Task: estimate the r2SCAN result for filled skutterudite NdFe4P12.
Answer: imaginary part of the interband dielectric function at 3 eV 17 and imaginary part of the interband dielectric function at 5 eV 19